Relaxed structures from a DFT study of these cases:
- B on Si's site with added H near the interface of Si3N4 on Si(001)
- B on Si's site near the interface of Si3N4 on Si(001)

They can include metastable forms and reference structures, such as a clean host or a free molecule. Learned potentials proposed many of the starting structures, and made any amorphous part.

A periodic cell (BH19N72Si162, charge -1, net moment 1 μB), relaxed in r2SCAN:
254
Lattice="11.5491 0 0 0 11.5491 0 0.5542 0.4135 28.1478" pbc="T T T"
N 6.861 3.527 0.025
Si 6.568 8.944 0.037
N 11.403 5.019 0.077
N 6.566 10.633 0.12
H 0.111 5.982 0.256
N 4.039 3.931 0.459
N 4.164 0.22 0.569
Si 9.717 0.451 0.801
Si 9.926 4.551 0.969
Si 9.717 8.46 0.976
Si 2.478 3.462 1.138
Si 5.641 3.799 1.211
Si 2.555 11.521 1.237
Si 2.816 7.731 1.327
Si 5.653 11.413 1.408
Si 5.212 7.836 1.543
Si 9.967 2.369 2.216
Si 2.125 5.67 2.343
Si 9.768 6.383 2.372
Si 5.884 5.811 2.508
Si 9.628 10.202 2.485
Si 5.992 1.921 2.576
Si 2.166 9.643 2.579
Si 2.267 1.813 2.701
Si 5.718 9.68 2.929
Si 8.034 2.174 3.726
Si 0.183 6.064 3.702
Si 0.201 2.16 3.787
Si 7.871 6.057 3.773
Si 0.098 9.892 3.77
Si 3.965 5.783 3.89
Si 7.823 9.857 3.958
Si 4.144 1.945 4.053
Si 3.843 9.745 4.223
Si 0.179 4.121 5.115
Si 7.925 4.09 5.123
Si 0.163 7.936 5.147
Si 0.163 0.239 5.192
Si 7.89 0.284 5.226
Si 7.85 7.895 5.247
Si 4.044 3.941 5.306
Si 3.949 7.712 5.326
Si 4 0.138 5.49
Si 9.823 4.079 6.526
Si 9.809 0.202 6.598
Si 2.058 4.049 6.57
Si 6.016 4.049 6.569
Si 2.018 7.863 6.62
Si 5.93 7.854 6.611
Si 9.804 7.876 6.563
Si 2.009 0.222 6.687
Si 6.006 0.209 6.682
Si 9.807 2.169 7.923
Si 9.805 9.798 7.949
Si 2.032 2.171 7.992
Si 5.971 2.164 7.987
Si 5.966 5.948 7.975
Si 2.047 5.95 7.971
Si 9.803 5.968 7.953
Si 2.062 9.791 7.976
Si 5.966 9.784 7.973
Si 4 2.175 9.303
Si 7.904 2.171 9.324
Si 4.003 5.979 9.299
Si 7.88 5.97 9.342
Si 4.013 9.805 9.307
Si 7.882 9.787 9.33
Si 11.681 2.172 9.358
Si 11.703 5.956 9.352
Si 11.711 9.776 9.354
Si 4.005 0.21 10.61
Si 7.881 0.216 10.625
Si 11.71 0.201 10.641
Si 3.991 4.089 10.691
Si 7.875 4.072 10.74
Si 4.008 7.881 10.699
Si 7.865 7.882 10.726
Si 11.708 4.081 10.755
Si 11.72 7.854 10.75
Si 5.934 0.26 11.944
Si 2.094 0.231 11.98
Si 9.794 11.704 11.987
Si 2.104 4.101 12.109
Si 5.902 4.096 12.062
Si 9.797 4.075 12.117
Si 9.779 7.845 12.097
Si 2.113 7.874 12.124
Si 5.92 7.902 12.086
Si 9.834 2.066 13.325
Si 5.931 9.923 13.318
Si 2.139 2.131 13.38
Si 5.839 2.144 13.365
Si 9.793 9.801 13.384
Si 2.063 9.885 13.36
Si 5.905 5.979 13.5
Si 2.139 5.971 13.588
Si 9.775 5.972 13.551
Si 7.842 2.028 14.535
Si 4.005 10.131 14.643
Si 11.763 1.988 14.68
Si 7.841 9.782 14.688
Si 11.702 9.841 14.758
Si 3.975 2.174 14.874
Si 7.803 5.881 14.904
Si 11.719 5.985 14.922
Si 4.078 6.022 15.036
Si 11.682 3.884 16.027
Si 4.104 8.271 15.963
Si 7.8 11.749 15.957
Si 7.872 3.767 16.062
Si 7.753 7.897 16.144
Si 11.832 7.988 16.228
Si 11.79 11.714 16.187
Si 3.74 0.305 16.311
Si 4.05 3.989 16.462
H 9.605 9.788 17.157
Si 9.697 0.67 17.276
Si 9.806 3.156 17.26
Si 9.736 8.294 17.296
Si 2.342 8.674 17.403
Si 5.906 11.727 17.369
Si 1.915 3.778 17.474
Si 5.882 8.558 17.463
B 1.859 11.588 17.549
Si 6.164 3.258 17.622
N 2.073 10.213 18.241
N 6.038 10.16 18.18
N 6.233 1.584 18.436
N 1.579 1.191 18.592
N 2.759 7.414 18.555
N 5.646 7.391 18.737
H 6.376 6.685 18.79
H 2.502 1.464 18.947
N 9.808 3.996 18.853
N 6.655 4.348 18.946
N 1.336 4.609 18.939
H 11.57 7.184 18.938
H 6.809 10.139 18.859
Si 4.176 6.839 19.405
Si 9.882 11.125 19.4
N 4.023 5.104 19.451
N 11.115 9.883 19.462
Si 1.352 7.312 19.561
Si 9.829 8.683 19.604
Si 8.236 4.062 19.655
Si 11.346 4.215 19.715
Si 1.246 10.134 19.788
Si 0.678 1.224 20.122
N 8.712 10.019 20.096
Si 6.408 1.686 20.19
Si 5.378 4.301 20.188
N 10.566 0.799 20.331
Si 2.474 4.906 20.277
H 9.959 1.593 20.498
N 7.825 2.61 20.597
N 0.503 2.861 20.593
N 1.634 8.719 20.558
N 5.105 2.703 20.703
N 1.753 6.333 20.859
H 3.984 10.222 20.896
N 1.519 11.453 20.948
N 9.318 7.731 20.989
H 6.133 8.663 21.024
N 8.41 5.032 21.08
N 10.975 5.025 21.242
N 4.166 7.172 21.191
N 5.995 0.547 21.485
Si 2.589 7.732 21.543
H 6.527 5.791 21.603
Si 8.351 9.182 21.587
N 5.795 5.095 21.671
Si 9.624 6.12 21.67
N 6.624 9.191 21.746
N 3.099 4.358 21.813
N 3.996 10.375 21.907
Si 11.266 3.447 21.998
Si 8.308 3.571 21.977
Si 4.893 1.776 22.147
Si 4.295 5.7 22.206
Si 5.711 10.557 22.283
Si 2.651 11.436 22.277
N 3.183 1.547 22.365
N 9.795 2.761 22.366
H 11.608 8.736 22.459
Si 2.519 3.082 22.823
H 11.06 11.501 22.804
N 11.326 7.967 23.057
N 2.43 8.079 23.135
N 0.831 3.009 23.187
N 8.972 9.516 23.224
N 9.314 6.39 23.412
N 8.002 3.787 23.695
N 8.236 0.924 23.848
N 5.452 2.017 23.809
Si 9.831 8.066 23.822
N 10.911 11.49 23.814
Si 9.118 2.395 23.885
N 4.228 5.93 23.913
Si 1.12 7.422 23.938
N 2.135 10.823 23.872
N 6.065 10.808 23.997
N 1.37 5.776 24.078
H 4.459 7.909 24.244
Si 9.242 11.058 24.167
Si 6.601 0.867 24.435
N 3.084 3.508 24.369
Si 2.688 9.227 24.353
H 0.599 5.257 24.486
Si 8.404 5.305 24.464
Si 2.833 5.185 24.733
N 4.322 8.797 24.718
Si 11.995 2.728 24.817
Si 0.81 11.518 24.791
N 7.055 6.282 24.877
Si 5.506 5.621 25.01
N 10.289 2.493 25.056
Si 4.473 2.778 25.058
Si 5.576 9.758 25.285
N 1.416 8.407 25.35
N 1.293 1.474 25.535
N 10.106 8.379 25.554
N 5.245 4.12 25.784
N 8.819 10.822 25.849
N 11.956 4.071 25.882
N 9.119 4.861 26.003
N 6.589 0.998 26.181
Si 10.317 3.703 26.235
N 11.889 10.697 26.163
N 3.931 1.717 26.308
N 6.995 8.826 26.279
Si 11.671 9.017 26.273
Si 6.781 7.06 26.434
Si 8.831 9.211 26.35
N 2.821 5.324 26.476
N 4.769 10.568 26.523
N 5.207 6.5 26.563
Si 2.311 1.707 26.934
Si 5.048 0.625 26.995
H 4.059 10.025 26.996
Si 8.014 11.927 27.023
Si 1.42 4.564 27.143
Si 4.448 5.048 27.061
H 10.283 3.244 27.622
Si 8.592 5.07 27.67
N 7.805 6.572 27.679
Si 12.005 11.063 27.837
N 9.047 1.319 27.891
N 2.061 3.174 27.929
H 2.99 8.331 28.044
N 11.611 9.231 28.043
N 2.045 11.876 27.995
H 7.749 2.971 28.118
H 8.396 7.302 28.065
N 8.85 8.993 28.062

A periodic cell (BH19N72Si162, charge -1, net moment 1 μB), relaxed in r2SCAN:
254
Lattice="11.5491 0 0 0 11.5491 0 0.5542 0.4135 28.1478" pbc="T T T"
N 6.862 3.537 0.022
Si 6.564 8.954 0.038
N 11.399 5.035 0.1
N 6.554 10.642 0.118
H 0.109 5.997 0.288
N 4.038 3.936 0.464
N 4.156 0.225 0.571
Si 9.715 0.46 0.795
Si 9.917 4.565 0.982
Si 9.723 8.474 0.96
Si 2.481 3.46 1.147
Si 5.642 3.798 1.211
Si 2.547 11.517 1.234
Si 2.82 7.717 1.325
Si 5.645 11.413 1.41
Si 5.216 7.829 1.54
Si 9.969 2.367 2.216
Si 2.13 5.658 2.348
Si 9.772 6.393 2.379
Si 5.889 5.803 2.509
Si 9.639 10.201 2.483
Si 5.995 1.913 2.573
Si 2.168 9.629 2.573
Si 2.27 1.799 2.702
Si 5.721 9.671 2.926
Si 8.039 2.148 3.723
Si 0.188 6.043 3.705
Si 0.204 2.133 3.787
Si 7.878 6.038 3.775
Si 0.106 9.865 3.769
Si 3.972 5.758 3.892
Si 7.831 9.831 3.95
Si 4.149 1.915 4.053
Si 3.846 9.716 4.22
Si 0.191 4.089 5.111
Si 7.936 4.061 5.118
Si 0.173 0.205 5.194
Si 7.9 0.252 5.224
Si 0.174 7.907 5.151
Si 7.858 7.87 5.247
Si 4.053 3.909 5.303
Si 3.957 7.683 5.327
Si 4.012 0.103 5.492
Si 9.838 4.029 6.515
Si 9.817 0.153 6.599
Si 2.071 4.005 6.568
Si 6.027 4.006 6.562
Si 2.029 7.82 6.625
Si 5.94 7.814 6.61
Si 9.815 7.832 6.562
Si 2.021 0.177 6.69
Si 6.019 0.161 6.684
Si 9.823 2.121 7.917
Si 9.823 5.911 7.939
Si 2.05 2.125 7.992
Si 5.987 2.119 7.981
Si 2.065 5.901 7.97
Si 5.982 5.899 7.966
Si 2.076 9.743 7.983
Si 5.982 9.734 7.98
Si 9.814 9.744 7.954
Si 4.021 2.119 9.301
Si 7.922 2.111 9.316
Si 4.024 5.919 9.295
Si 7.904 5.893 9.322
Si 11.718 5.894 9.345
Si 4.03 9.746 9.313
Si 7.896 9.711 9.346
Si 11.696 2.115 9.355
Si 11.722 9.718 9.358
Si 7.907 0.155 10.616
Si 4.029 11.701 10.609
Si 11.728 11.692 10.64
Si 4.016 4.029 10.691
Si 7.896 4.005 10.736
Si 4.031 7.812 10.7
Si 7.893 7.775 10.725
Si 11.735 7.784 10.746
Si 11.725 4.02 10.752
Si 5.966 0.179 11.934
Si 9.812 11.64 11.986
Si 2.116 11.713 11.973
Si 2.125 4.035 12.101
Si 5.926 4.009 12.066
Si 9.816 4.005 12.118
Si 2.129 7.8 12.113
Si 5.952 7.773 12.081
Si 9.803 7.757 12.106
Si 9.847 1.999 13.331
Si 2.097 9.807 13.34
Si 6.029 9.803 13.252
Si 2.156 2.065 13.368
Si 5.866 2.055 13.364
Si 9.82 9.728 13.368
Si 5.904 5.861 13.544
Si 2.15 5.897 13.586
Si 9.799 5.882 13.574
Si 4.104 9.944 14.529
Si 7.862 1.969 14.552
Si 11.783 1.955 14.672
Si 7.889 9.717 14.689
Si 11.738 9.775 14.736
Si 3.991 2.072 14.858
Si 7.822 5.812 14.926
Si 11.752 5.902 14.947
Si 4.051 5.869 15.082
Si 4.174 8.14 15.93
Si 7.871 11.687 15.97
Si 7.864 3.704 16.086
Si 11.706 3.805 16.085
Si 11.853 11.661 16.135
Si 7.799 7.839 16.154
Si 11.854 7.931 16.21
Si 3.895 11.652 16.152
Si 3.98 3.79 16.555
B 2.093 11.099 16.984
H 9.65 9.776 17.107
Si 9.77 0.664 17.276
Si 9.804 3.144 17.293
Si 9.773 8.29 17.305
Si 2.387 8.564 17.32
Si 5.979 11.653 17.383
Si 5.925 8.482 17.458
Si 6.145 3.193 17.639
Si 1.791 3.502 17.742
H 2.189 1.233 18.15
N 2.129 10.136 18.118
N 6.07 10.084 18.188
N 6.245 1.523 18.456
N 2.785 7.374 18.53
N 1.657 1.964 18.622
N 5.674 7.324 18.733
H 6.372 6.584 18.758
N 9.787 4.022 18.878
N 6.62 4.323 18.941
H 11.586 7.27 18.938
H 6.828 10.059 18.88
N 1.272 4.69 18.954
Si 4.188 6.813 19.399
N 11.166 9.933 19.438
Si 9.973 11.204 19.415
N 3.986 5.088 19.462
Si 1.379 7.364 19.538
Si 9.856 8.754 19.605
Si 8.204 4.08 19.662
Si 1.306 10.188 19.673
Si 11.301 4.324 19.769
Si 0.805 1.466 20.073
N 8.787 10.122 20.129
Si 6.404 1.687 20.209
Si 5.343 4.293 20.19
N 10.706 0.92 20.262
Si 2.426 4.943 20.297
H 10.068 1.69 20.434
N 1.722 8.801 20.491
N 7.808 2.634 20.617
N 5.088 2.7 20.701
N 0.492 3.021 20.685
N 1.656 11.586 20.708
N 1.74 6.402 20.86
H 4.015 10.247 20.865
N 9.296 7.798 20.978
H 6.142 8.678 21.031
N 8.366 5.075 21.076
N 4.178 7.185 21.18
N 10.923 5.135 21.286
N 5.993 0.575 21.515
Si 2.613 7.788 21.512
H 6.501 5.783 21.595
Si 8.363 9.251 21.583
N 5.766 5.09 21.673
Si 9.562 6.19 21.672
N 6.635 9.243 21.722
N 3.065 4.404 21.832
N 3.993 10.406 21.874
Si 8.276 3.617 21.988
Si 11.23 3.558 22.063
Si 4.877 1.805 22.157
Si 4.277 5.72 22.211
Si 2.651 11.492 22.182
Si 5.705 10.586 22.285
N 3.159 1.593 22.37
N 9.772 2.823 22.382
H 11.589 8.783 22.461
Si 2.491 3.127 22.84
H 11.012 11.613 22.791
N 11.308 8.002 23.042
N 2.417 8.113 23.102
N 0.805 3.073 23.227
N 8.966 9.568 23.226
N 9.267 6.452 23.411
N 7.974 3.835 23.708
N 5.433 2.045 23.818
Si 9.816 8.111 23.817
N 2.088 10.862 23.775
N 10.887 11.556 23.802
N 8.219 0.967 23.855
Si 9.094 2.443 23.898
N 4.21 5.966 23.921
Si 1.111 7.455 23.911
N 6.055 10.835 23.999
N 1.351 5.814 24.1
H 4.428 7.94 24.236
Si 9.227 11.104 24.171
Si 2.669 9.278 24.302
Si 6.584 0.896 24.439
N 3.074 3.543 24.381
H 0.585 5.312 24.54
Si 8.381 5.354 24.472
Si 2.818 5.22 24.747
N 4.3 8.841 24.687
Si 11.973 2.759 24.844
Si 0.799 11.559 24.756
N 7.03 6.319 24.888
Si 5.485 5.655 25.019
N 10.264 2.532 25.071
Si 4.46 2.809 25.068
N 1.411 8.455 25.312
Si 5.558 9.783 25.281
N 1.289 1.501 25.531
N 10.099 8.412 25.545
N 5.234 4.151 25.792
N 8.81 10.851 25.849
N 11.938 4.097 25.912
N 9.11 4.914 26.005
N 11.89 10.729 26.131
N 6.576 1.019 26.187
Si 10.295 3.745 26.246
Si 11.667 9.05 26.246
N 3.923 1.742 26.315
N 6.984 8.851 26.28
Si 8.822 9.237 26.346
Si 6.761 7.088 26.446
N 2.809 5.347 26.492
N 4.748 10.59 26.516
N 5.186 6.531 26.577
Si 2.304 1.725 26.937
Si 8.001 0.397 27.028
Si 5.036 0.643 26.998
H 4.034 10.048 26.985
Si 4.438 5.071 27.073
Si 1.413 4.584 27.165
H 10.228 3.269 27.625
Si 8.581 5.097 27.678
N 7.783 6.594 27.692
Si 11.998 11.085 27.812
N 9.033 1.331 27.904
N 2.054 3.187 27.939
H 2.989 8.311 28.042
N 11.606 9.258 28.014
N 2.038 11.887 27.988
H 7.76 2.984 28.114
H 8.382 7.322 28.071
N 8.847 9.009 28.057

A periodic cell (BH19N72Si162), relaxed in r2SCAN:
254
Lattice="11.5491 0 0 0 11.5491 0 0.5542 0.4135 28.1478" pbc="T T T"
N 6.863 3.529 0.026
Si 6.566 8.948 0.042
N 11.403 5.028 0.085
N 6.561 10.636 0.121
H 0.112 5.99 0.271
N 4.04 3.939 0.46
N 4.16 0.221 0.569
Si 9.717 0.456 0.801
Si 9.925 4.556 0.973
Si 9.721 8.466 0.97
Si 2.482 3.464 1.142
Si 5.643 3.8 1.212
Si 2.551 11.521 1.237
Si 2.815 7.727 1.329
Si 5.649 11.414 1.411
Si 5.212 7.833 1.545
Si 9.967 2.369 2.219
Si 2.125 5.666 2.347
Si 9.768 6.387 2.374
Si 5.885 5.808 2.51
Si 9.631 10.202 2.485
Si 5.991 1.918 2.578
Si 2.164 9.64 2.579
Si 2.267 1.809 2.705
Si 5.716 9.677 2.93
Si 8.034 2.164 3.728
Si 0.181 6.055 3.704
Si 0.199 2.15 3.792
Si 7.872 6.05 3.774
Si 0.098 9.883 3.772
Si 3.966 5.772 3.892
Si 7.824 9.848 3.956
Si 4.144 1.933 4.059
Si 3.841 9.734 4.225
Si 0.177 4.111 5.117
Si 7.925 4.08 5.122
Si 0.162 7.924 5.148
Si 0.16 0.224 5.199
Si 7.889 0.27 5.229
Si 7.849 7.886 5.247
Si 4.044 3.93 5.309
Si 3.947 7.699 5.327
Si 4.002 0.123 5.498
Si 9.821 4.063 6.527
Si 9.803 0.181 6.607
Si 2.057 4.034 6.571
Si 6.017 4.034 6.571
Si 2.016 7.845 6.62
Si 5.929 7.836 6.611
Si 9.802 7.859 6.562
Si 2.008 0.203 6.693
Si 6.009 0.187 6.691
Si 9.803 2.152 7.924
Si 5.971 2.148 7.988
Si 2.03 2.155 7.991
Si 2.045 5.932 7.972
Si 5.966 5.931 7.978
Si 9.8 5.952 7.953
Si 2.06 9.767 7.981
Si 5.966 9.756 7.982
Si 9.798 9.769 7.959
Si 3.999 2.155 9.3
Si 7.903 2.151 9.328
Si 7.881 5.949 9.347
Si 4.001 5.957 9.298
Si 4.011 9.776 9.312
Si 11.677 2.152 9.356
Si 11.699 5.934 9.352
Si 7.878 9.74 9.351
Si 11.708 9.747 9.359
Si 4.005 0.187 10.6
Si 7.882 0.184 10.613
Si 11.707 0.177 10.632
Si 3.988 4.068 10.69
Si 7.877 4.055 10.746
Si 4.005 7.85 10.708
Si 11.701 4.06 10.754
Si 7.862 7.832 10.77
Si 11.716 7.823 10.759
Si 5.937 0.224 11.927
Si 2.093 0.208 11.963
Si 9.79 11.674 11.975
Si 2.097 4.076 12.102
Si 5.899 4.071 12.061
Si 9.798 4.052 12.129
Si 2.11 7.839 12.13
Si 5.896 7.846 12.125
Si 9.794 7.799 12.136
Si 9.816 2.032 13.313
Si 5.858 2.11 13.336
Si 2.065 9.861 13.34
Si 5.934 9.894 13.309
Si 2.129 2.104 13.362
Si 9.794 9.781 13.383
Si 2.134 5.932 13.598
Si 5.872 5.91 13.56
Si 9.796 5.921 13.61
Si 7.838 2.007 14.538
Si 11.744 1.967 14.648
Si 4.003 10.096 14.622
Si 7.841 9.76 14.679
Si 11.714 9.839 14.743
Si 3.994 2.159 14.814
Si 7.797 5.846 14.927
Si 11.766 5.909 14.994
Si 4.018 5.909 15.108
Si 4.123 8.22 15.925
Si 7.801 11.72 15.953
Si 7.865 3.739 16.076
Si 11.73 3.774 16.101
Si 7.747 7.881 16.138
Si 3.776 0.318 16.248
Si 11.796 7.994 16.214
Si 11.792 11.715 16.173
Si 3.989 3.787 16.567
H 9.592 9.796 17.135
Si 9.693 0.675 17.26
Si 9.8 3.147 17.272
Si 9.714 8.306 17.3
Si 2.331 8.625 17.31
Si 5.914 11.723 17.377
B 1.913 0.302 17.451
Si 5.876 8.539 17.454
Si 6.167 3.221 17.636
Si 1.817 3.234 17.724
N 5.953 10.146 18.192
N 2.173 10.37 18.264
N 1.622 1.554 18.425
N 6.253 1.556 18.452
N 2.775 7.459 18.527
H 3.143 10.472 18.585
N 5.657 7.383 18.733
H 6.374 6.662 18.765
N 9.816 3.996 18.86
N 6.658 4.342 18.936
N 1.358 4.491 18.923
H 11.589 7.195 18.878
H 6.675 10.121 18.922
N 4.029 5.109 19.426
Si 4.184 6.838 19.398
N 11.152 9.896 19.362
Si 9.925 11.165 19.365
Si 1.359 7.348 19.518
Si 9.833 8.711 19.599
Si 8.239 4.067 19.656
Si 11.347 4.232 19.738
Si 1.212 10.173 19.828
Si 0.796 1.353 20.003
N 8.783 10.072 20.121
N 10.686 0.843 20.225
Si 6.422 1.693 20.204
Si 5.384 4.312 20.18
Si 2.478 4.891 20.243
H 10.072 1.623 20.434
N 1.657 8.748 20.524
N 7.837 2.618 20.596
N 0.515 2.903 20.633
N 5.12 2.718 20.703
N 1.75 6.341 20.788
N 1.603 11.537 20.82
H 4.01 10.199 20.903
N 9.324 7.756 20.975
H 6.149 8.669 21.027
N 8.41 5.045 21.075
N 4.158 7.184 21.172
N 10.973 5.052 21.254
N 6.003 0.565 21.496
Si 2.579 7.724 21.521
H 6.528 5.81 21.598
Si 8.373 9.214 21.593
N 5.791 5.118 21.656
Si 9.618 6.14 21.67
N 6.644 9.225 21.723
N 3.094 4.385 21.8
N 4.006 10.395 21.903
Si 11.265 3.467 22.022
Si 8.317 3.581 21.977
Si 4.904 1.801 22.153
Si 4.292 5.711 22.203
Si 2.671 11.48 22.239
Si 5.723 10.577 22.289
N 3.19 1.579 22.357
N 9.797 2.761 22.364
H 11.602 8.799 22.53
Si 2.518 3.11 22.823
H 11.033 11.579 22.798
N 11.318 7.974 23.046
N 2.414 8.085 23.105
N 0.835 3.034 23.202
N 8.979 9.533 23.227
N 9.306 6.409 23.407
N 8.008 3.803 23.69
N 5.455 2.032 23.813
Si 9.827 8.076 23.829
N 2.111 10.842 23.809
N 10.904 11.517 23.808
N 8.235 0.939 23.852
Si 9.119 2.408 23.889
N 4.226 5.949 23.908
Si 1.114 7.431 23.931
N 6.069 10.821 23.999
N 1.367 5.788 24.079
H 4.448 7.92 24.234
Si 9.239 11.075 24.176
Si 2.682 9.249 24.313
Si 6.602 0.88 24.443
N 3.093 3.529 24.363
H 0.604 5.272 24.508
Si 8.401 5.319 24.467
Si 2.834 5.202 24.738
N 4.314 8.82 24.686
Si 11.997 2.744 24.828
Si 0.808 11.54 24.774
N 7.053 6.296 24.875
Si 5.503 5.639 25.01
N 10.291 2.51 25.058
Si 4.475 2.794 25.062
N 1.417 8.434 25.324
Si 5.57 9.767 25.282
N 1.303 1.487 25.528
N 10.107 8.392 25.553
N 5.246 4.138 25.784
N 11.956 4.085 25.89
N 8.819 10.833 25.852
N 9.118 4.877 26.002
N 11.897 10.713 26.146
N 6.587 1.006 26.186
Si 10.315 3.719 26.239
N 3.933 1.73 26.309
N 6.992 8.836 26.276
Si 11.674 9.034 26.262
Si 6.779 7.072 26.435
Si 8.828 9.221 26.353
N 2.82 5.338 26.478
N 4.757 10.578 26.514
N 5.202 6.518 26.56
Si 2.314 1.717 26.936
Si 5.044 0.632 26.997
H 4.048 10.035 26.989
Si 8.011 11.935 27.03
Si 4.449 5.063 27.064
Si 1.422 4.576 27.152
H 10.273 3.25 27.622
Si 8.589 5.078 27.673
N 7.8 6.579 27.68
Si 12.004 11.076 27.825
N 9.044 1.325 27.897
N 2.063 3.183 27.932
H 2.988 8.324 28.046
N 11.61 9.245 28.028
N 2.044 11.884 27.992
H 7.756 2.974 28.121
H 8.391 7.308 28.07
N 8.848 8.998 28.063
